Computed values

Crystal  System  Method  Remark  Result
Σ75 (3 -4 0)/(2 -11 10) asymmetric GB (52.2°) of CsCl-type RuAl with Ru occupying Al sites  lowest arrangement found, 3.0 antisite atoms per nm²  LAK + Landauer transport  the same calculation in r2SCAN missed its lab check on pure metals' clean boundaries; without spin, though a magnetic state lies lower  resistance-area product 1.69 fΩ m²; mean electron reflection probability for incidence from the (3 -4 0) grain 69.5 %; mean electron reflection probability for incidence from the (2 -11 10) grain 69.7 %; ballistic Landauer conductance per unit area 0.4123 ×10¹⁵ S/m²
the Σ13 (320) twin boundary in B20 CoSi  -  r2SCAN + Landauer transport  this method missed its lab check on pure metals' clean boundaries; sensitive to the cell, as the crystal has few channels; may not be converged  resistance-area product 67.6 fΩ m²; R̄ 81.7 %; ballistic Landauer conductance per unit area 0.01209 ×10¹⁵ S/m²
bcc Mo(110)/CsCl-type IrAl(110) interface  listed from the bottom up, matched at 4:2 surface cells, strained by up to 2.6%, close-packed rows parallel  PBEsol + Landauer transport  the same calculation in r2SCAN missed its lab check on sharp joins of pure metals; an idealized interface  resistance-area product 6.91 fΩ m²; R̄ (incident from bottom Mo) 91.0 %; R̄ for electrons incident from the upper IrAl 65.3 %; ballistic Landauer conductance per unit area 0.1132 ×10¹⁵ S/m²
the asymmetric 38.2° tilt grain boundary about [111], (0 1 -1)/(-5 8 -3) in fcc Rh  -  r2SCAN + Landauer transport  this method missed its lab check; a form of nearly equal energy has another resistance  resistance-area product 0.494 fΩ m²; mean electron reflection probability for incidence from the (0 1 -1) grain 53.6 %; mean electron reflection probability for incidence from the (-5 8 -3) grain 53.2 %; ballistic Landauer conductance per unit area 1.081 ×10¹⁵ S/m²